DFT results

Li2PbSn in P4/mmm, -3% uniaxial strain along [110] | PBE (remark: without LO-TO splitting) | highest-frequency Γ mode without LO–TO splitting 284 cm⁻¹
WS2, sheet | rSCAN (remark: without LO-TO splitting) | highest-frequency Γ mode without LO–TO splitting 439 cm⁻¹
trigonal Ce2 O6 Sn1 in #164 | PBEsol (remark: without LO-TO splitting) | highest-frequency Γ mode without LO–TO splitting 512 cm⁻¹
monoclinic Pb7 S5 Te2 in #12 | PBEsol (remark: without LO-TO splitting) | highest-frequency Γ mode without LO–TO splitting 212 cm⁻¹